DFT results

FeGeK$_{2}$Te$_{4}$ (I$\bar{4}$2m) / r2SCAN (remark: doubtful: the gap is so narrow that the bands may be inverted) / hole mass (harmonic mean over directions): 0.560 m_e
BBa$_{2}$GaK$_{2}$O$_{6}$ (Cm) / PBEsol+D3(BJ) (remark: doubtful) / hole mass (harmonic mean over directions): 4.850 m_e
BrHK$_{2}$S (P2$_{1}$/m) / r2SCAN (remark: doubtful) / hole mass (harmonic mean over directions): 1.985 m_e
Hf3S5Se (Cm) / r²SCAN+rVV10 / hole mass (harmonic mean over directions): 0.474 m_e
AlGa$_{3}$Mg$_{2}$O$_{8}$ (R$\bar{3}$m) / r2SCAN / hole mass (harmonic mean over directions): 1.433 m_e / highest zone-centre vibration of the computed cell: 717.7 cm⁻¹ / energy of mixing from MgAl2O4 and MgGa2O4 in the Fd-3m structure: 5.443 meV/atom
B$_{5}$GaP$_{6}$ (P31m) / r2SCAN / hole mass (harmonic mean over directions): 0.321 m_e / highest zone-centre vibration of the computed cell: 799.3 cm⁻¹ / energy of mixing from GaP and BP in the P63mc structure: 106.9 meV/atom
AlF$_{9}$Sc$_{2}$ (P$\bar{3}$m1) / PBEsol (remark: doubtful) / hole mass (harmonic mean over directions): 3.131 m_e
N$_{2}$OSe$_{3}$ (Cc) / r²SCAN+rVV10 / hole mass (harmonic mean over directions): 2.773 m_e
Hf$_{2}$S$_{8}$SnZr (C2/m) / r²SCAN+rVV10 (remark: doubtful: the gap is so narrow that the bands may be inverted) / hole mass (harmonic mean over directions): 0.805 m_e
Br$_{3}$H$_{2}$I$_{2}$In (P1) / r²SCAN+D3(BJ) (remark: doubtful) / hole mass (harmonic mean over directions): 1.309 m_e
PRbSn (R3m) / r2SCAN / hole mass (harmonic mean over directions): 0.403 m_e
Au$_{3}$Te$_{4}$V (P$\bar{4}$3m) / r2SCAN / hole mass (harmonic mean over directions): 0.293 m_e
Sr2Ca2MgCdAs2Sb2 (Cm) / LDA / hole mass (harmonic mean over directions): 0.364 m_e
GeO$_{6}$SeSr (P312) / r²SCAN+D3(BJ)-ATM (remark: doubtful) / hole mass (harmonic mean over directions): 4.678 m_e
CdF$_{6}$MgRb$_{2}$ (Fm$\bar{3}$m) / PBEsol (remark: doubtful) / hole mass (harmonic mean over directions): 6.743 m_e
AgSe$_{3}$SrY (C2/m) / WC / hole mass (harmonic mean over directions): 0.340 m_e